Calculated properties

| crystal | space group | system | measured | method | result |
|---|---|---|---|---|---|
| bismuth chromite | R3c, #161 | - | BiCrO3 (C2/c): saturation moment per atom = 0.01 μB (in a saturating field, approximate weak net moment of antiferromagnet, below 120 K) | r2SCAN | net spin moment 0.00 μB/atom |
| BaMnSn | P4/nmm | - | - | r2SCAN+rVV10 | volume 30.6 A^3/atom |
| CuRhF6 | R-3 | - | - | HSE06 | E_form -1.65 eV/atom |
| Tc2Fe2Ni2O9 | P-3c1, #165 | - | - | r2SCAN+U fit to orders | Curie-Weiss temperature from energy mapping -974 K |
| cadmium cyanamide | R-3m, #166 | - | - | an optimally tuned hybrid (PBE-based, with a spin-orbit correction) | offset of the lowest direct gap above the band gap, calculated with the optimally tuned hybrid 0.05 eV |
| AlMgTlF6 | Imma, #74 | - | - | PBE | volume 14.5 A^3/atom |
| BeMg2Se3 | Cmc2_1, #36 | - | - | HSE06 | calculated band gap E_g 3.90 eV |
| InAuPtLu | F-43m, #216 | - | - | PBE | E_form -0.77 eV/atom |
| LaMo4B4 | P42/n | - | - | r2SCAN | volume 13.8 A^3/atom |
| lithium tetrafluoroborate | P1, #1 | - | - | PBE0 | net spin moment 0.00 μB/atom |
| BiReO4(TeO3) | P21 | - | - | r2SCAN | volume 16.8 A^3/atom |
| ordered NaBr0.25Cl0.75 | Pm-3m, #221 | - | - | r2SCAN0 | volume 23.0 A^3/atom |
| U2Pd2In | P4/mbm | - | - | r2SCAN | E_form -0.45 eV/atom |
| Au2Mn2Ti | I4/mmm, #139 | double counting: fixed, kelvin: 600 | - | PBEsol+DMFT at 600 K with a fixed double counting | smaller of the magnetic-ion shares of the valence and conduction band edge states in DMFT, taken as 0 when no gap exists or a wide band sets it 0.0 % |
| Hf2Ta4B13 | Cmmm | no spin | - | r2SCAN | crystal density 11.45 g/cm^3; cohesive energy 7.29 eV/atom; density of states at the Fermi energy 0.22 per eV per atom |
| AlMgNaF6 | I-4, #82 | - | - | r2SCAN | net spin moment 0.00 μB/atom |